fluorinated monoclinic HfO2(-111), with 18.3 F per nm², surface F atom (bonded to 2 Hf; 0.5 Å below the adsorbate-free surface's top heavy atom) beside intact adsorbed SiMe3(NMe2), coverage 0.76 per nm² / r²SCAN+rVV10 (remark: the surface is metastable, as it has a lower form; a bond of the surface opens) / minimum bond distance r_min(F–Hf) 2.07 Å / distance from F to its farthest bonded Hf neighbor 2.35 Å